First-principles data

Task: estimate the r²SCAN+SOC result for monoclinic HgCu₂GeSe₂S₂ (C2) (remark: The undoped crystal's own electrons and holes change the coefficient by 10 μV/K or more up to 10¹⁹ per cm³ at 300 K, up to 10²⁰ at 600 K and up to 10²⁰ at 900 K, and the second set's often at heavier doping and lower temperature too. Those values, of which some even have their sign reversed, hang on the gap, and on giving electrons and holes the same relaxation time. r2SCAN usually makes a gap too narrow. HSE06 gives these bands a gap of 0.74 eV).
Answer: intrinsic Seebeck coefficient at 300 K -96 μV/K, intrinsic Seebeck coefficient at 600 K -69 μV/K and intrinsic Seebeck coefficient at 900 K -69 μV/K

Task: estimate the r²SCAN result for orthorhombic AlNa₃P₂ (Ibam).
Answer: average on-site harmonic force constant for sodium 36 N/m, average on-site harmonic force constant for aluminum 153 N/m and average on-site harmonic force constant for phosphorus 115 N/m

Q: What does r²SCAN give for SrTiTeO6 (P312) (at 300 K)?
A: The κ_lat is 6.0 W m-1 K-1, the isotope-pure lattice thermal conductivity (LTC) is 6.0 W m-1 K-1, the κ_lat (grain size 100 nm) is 4.2 W m-1 K-1, the lattice heat diffusivity is 2.7 mm²/s, the volumetric heat capacity at constant volume is 2.20 MJ/(m³ K) and the heat-capacity-weighted anharmonic linewidth (% of frequency) is 1.8.

Q: What does r²SCAN and r²SCAN+rVV10 give for orthorhombic ZrP₂S₆ (Fdd2) (remark: signs depend on the cell's orientation)?
A: The linear electro-optic coefficient r23 is 5.81 pm/V, the linear electro-optic coefficient r33 is -5.26 pm/V, the linear electro-optic coefficient r42 is 4.86 pm/V, the linear electro-optic coefficient r13 is 2.27 pm/V and the linear electro-optic coefficient r51 is 0.80 pm/V.

Q: What does r²SCAN give for clinopyroxene MgCaGe₂O₆ (at 300 kelvin)?
A: The frequency at 50% cumulative lattice thermal conductivity is 85 1/cm and the frequency at 90% cumulative lattice thermal conductivity is 284 1/cm.

Task: estimate the r²SCAN+SOC result for electron carriers in rhombohedral BTe (R-3m).
Answer: thermopower S with 1e+18 carriers/cm³ at 300 K -494 μV/K, thermopower S with 1e+19 carriers/cm³ at 300 K -303 μV/K, thermopower S with 1e+20 carriers/cm³ at 300 K -164 μV/K and thermopower S with 1e+21 carriers/cm³ at 300 K -73 μV/K

Q: What does r²SCAN give for triclinic V₃CrSe₆ (P-1) (at 600 kelvin)?
A: The median mean free path of heat-carrying phonons is 7.0 nm, the v_median of heat-carrying phonons is 2.3 km s⁻¹ and the median relaxation time of heat-carrying phonons is 2.9 ps.

Task: estimate the HSE06+SOC result for trigonal MoW₂S₆ (P3m1).
Answer: thermoelectric power of the undoped crystal parallel to the a axis at 900 K -139 μV/K

Task: estimate the r²SCAN result for breathing pyrochlore Cr₄GaCuS₈ (at 300 kelvin).
Answer: median mean free path of heat-carrying phonons 200 nm, v_median of heat-carrying phonons 3.2 km s⁻¹ and median relaxation time of heat-carrying phonons 60 ps

Task: estimate the r²SCAN result for tetragonal Ta₂ZnO₆ (P4₂/mnm).
Answer: pressure coefficient of the highest-frequency mode 4.5 cm-1/GPa, mode Grüneisen parameter of the highest-frequency phonon 1.04, lowest mode Grüneisen constant from 50 cm-1 upwards -5.8 and elastic bulk modulus 205 GPa

Task: estimate the HSE06+SOC result for electrons in BaCaSn (Pnma).
Answer: (PF/τ)_max (300 K, abs(S) ≥ 100 μV/K) 3.2 ×10¹⁰ W/(m K² s) and (PF/τ)_max (600 K, abs(S) ≥ 100 μV/K) 9.1 ×10¹⁰ W/(m K² s)

Task: estimate the r²SCAN+SOC result for positive charge carriers (holes) in orthorhombic Pb₃Li₁₄Rb₂O₁₄ (Immm).
Answer: maximum S²σ/τ at 300 K 11 ×10¹⁰ W/(m K² s), maximum S²σ/τ at 600 K 20 ×10¹⁰ W/(m K² s) and maximum S²σ/τ at 900 K 22 ×10¹⁰ W/(m K² s)

Q: What does HSE06 give for the Sb(3d5/2) photoemission peak of cubic Au₃La₃Sb₄ (I-43d)?
A: The BE relative to the VBM is 524.52 eV.

Task: estimate the HSE06+SOC result for electron carriers in tetragonal SnBeAg₂S₄ (I-4).
Answer: thermopower S with 1e+18 carriers/cm³ at 600 K -398 μV/K, thermopower S with 1e+19 carriers/cm³ at 600 K -209 μV/K and thermopower S with 1e+20 carriers/cm³ at 600 K -72 μV/K

Q: What does r²SCAN+rVV10 give for tetragonal InTlSe₂ (at 300 kelvin)?
A: The lattice thermal conductivity κ_L in the a direction is 0.39 W m-1 K-1, the lattice thermal conductivity κ_l in the b direction is 0.39 W m-1 K-1 and the κ_lat (c axis) is 1.4 W m-1 K-1.

Q: What does r²SCAN give for rhombohedral BiTa₃P₆O₂₄ (R3) (remark: signs depend on the cell's orientation)?
A: The piezoelectric strain coefficient d11 is -0.7 pC/N, the piezoelectric strain coefficient d14 is -1.1 pC/N, the piezoelectric strain coefficient d15 is 0.0 pC/N, the piezoelectric strain coefficient d22 is 1.3 pC/N, the piezoelectric strain coefficient d31 is 2.0 pC/N and the piezoelectric strain coefficient d33 is -1.7 pC/N.

Q: What does r²SCAN give for tetragonal CuLaOS (P4/nmm)?
A: The c_V(298 K) is 0.358 kJ/(kg K).

Task: estimate the HSE06+SOC result for orthorhombic Sr₃P₄ (Fdd2).
Answer: intrinsic Seebeck coefficient at 900 K -442 μV/K

Task: estimate the HSE06+SOC result for positive charge carriers (holes) in orthorhombic Zn₂Na₂Si₂O₇ (Ama2).
Answer: thermopower S with 1e+18 carriers/cm³ at 300 K 747 μV/K, thermopower S with 1e+19 carriers/cm³ at 300 K 549 μV/K, thermopower S with 1e+20 carriers/cm³ at 300 K 352 μV/K and thermopower S with 1e+21 carriers/cm³ at 300 K 163 μV/K

Task: estimate the r²SCAN+rVV10 result for monoclinic PtGeS₃ (C2/m) (at 300 kelvin).
Answer: phonon frequency below which 50% of the heat is carried for a grain size of 100 nm 79 1/cm and phonon frequency below which 90% of the heat is carried for a grain size of 100 nm 157 1/cm

Q: What does r²SCAN give for rhombohedral BiScB₂O₆ (R-3) (at 300 kelvin)?
A: The phonon frequency below which 50% of the heat is carried for a grain size of 100 nm is 80 1/cm and the phonon frequency below which 90% of the heat is carried for a grain size of 100 nm is 293 1/cm.

Q: What does r²SCAN+U and HSE06 give for monoclinic VAlLa₂O₆ (P2₁/c)?
A: The high-frequency dielectric constant is 4.52, the ε_ionic is 21.1, the optical index n is 2.13, the birefringence is 0.078, the R (below E_g) is 0.130 and the high-frequency polarizability α_∞ is 14.9 Å³ per formula unit.

Task: estimate the r²SCAN result for cubic Pd₂La₂O₇ (Fd-3m).
Answer: Raman shift Δν̃ of the most intense peak 299 1/cm, percentage share of the strongest Raman line in the spectrum's area 40, absolute Raman efficiency of the dominant peak 1300 ×10⁻⁹ per cm per sr, Raman efficiency summed over all modes 3300 ×10⁻⁹ per cm per sr and average high-frequency dielectric constant ε_∞ 8.70

Task: estimate the r²SCAN result for orthorhombic Ge₃O₄ (Pbam) (at 600 kelvin).
Answer: median speed of heat-carrying phonons along the lowest-κ direction 2.0 km s⁻¹ and median phonon lifetime (heat-carrying modes, minimum-κ direction) 9.4 ps